First-principles data

As2S5 (Fdd2) was studied in r²SCAN+rVV10, without spin-orbit coupling, averaged at 300 K, over all directions, where its mean hole effective mass m_h* equals 1.40 m_e.